DFT results

Formula  Space group  Theory  Remark  Result
Al3InSb5Tl  Imm2, no. 44  DFT (PBEsol)  -  Hill shear modulus 24.19 GPa; VRH Young's modulus 62.04 GPa; Poisson's ratio (Voigt–Reuss–Hill average) 0.282; isotropic aggregate VP 3.876 km s⁻¹; polycrystalline shear wave velocity 2.135 km s⁻¹
AgCdScSe3  Cm, no. 8  PET-OMat-S (machine-learned potential)  -  Hill shear modulus 8.78 GPa; VRH Young's modulus 24.75 GPa; Poisson's ratio (Voigt–Reuss–Hill average) 0.410; isotropic aggregate VP 3.451 km s⁻¹; polycrystalline shear wave velocity 1.349 km s⁻¹; Debye temperature ΘD from the average sound velocity 148.5 K
SiGe  I212121  DFT (PBEsol)  -  Hill shear modulus 56.43 GPa; VRH Young's modulus 137.5 GPa; Poisson's ratio (Voigt–Reuss–Hill average) 0.218; empirical-model Hv 8.521 GPa; isotropic aggregate VP 6.312 km s⁻¹
IrPtSi  F-43m, no. 216  PET-OMAD-S (machine-learned potential)  -  Hill shear modulus 87.55 GPa; VRH Young's modulus 234.5 GPa; elastic stiffness coefficient c11 444.2 GPa; elastic stiffness coefficient c12 142.7 GPa; elastic stiffness coefficient c44 59.87 GPa; Poisson's ratio (Voigt–Reuss–Hill average) 0.339
Gd3OTi  P-4m2, no. 115  DFT (r2SCAN)  doubtful  Hill shear modulus 40.80 GPa; VRH Young's modulus 102.8 GPa; elastic stiffness coefficient c11 109.5 GPa; elastic stiffness coefficient c12 55.92 GPa; elastic stiffness coefficient c13 49.89 GPa; elastic stiffness coefficient c33 111.7 GPa
GaNb  Cmcm, no. 63  MACE-MPA-0 (machine-learned potential)  -  Hill shear modulus 52.42 GPa; VRH Young's modulus 142.8 GPa; Poisson's ratio (Voigt–Reuss–Hill average) 0.362; isotropic aggregate VP 5.425 km s⁻¹; polycrystalline shear wave velocity 2.519 km s⁻¹; Debye temperature ΘD from the average sound velocity 332.8 K
Al2Mn5  R-3m, no. 166  SevenNet-0 (machine-learned potential)  -  Hill shear modulus 53.80 GPa; VRH Young's modulus 140.6 GPa; elastic stiffness coefficient c11 194.2 GPa; elastic stiffness coefficient c12 81.60 GPa; elastic stiffness coefficient c13 75.04 GPa; elastic stiffness coefficient c33 247.2 GPa
Mo3NbV8  P-4m2, no. 115  PET-OMat-S (machine-learned potential)  -  Hill shear modulus 70.07 GPa; VRH Young's modulus 188.1 GPa; frequency of the highest optical mode at Γ in the computed cell 421.7 cm-1; E_mix (ref. NbV2 and MoV2, both Fd-3m) -16.41 meV/atom; Poisson's ratio (Voigt–Reuss–Hill average) 0.342; isotropic aggregate VP 6.246 km s⁻¹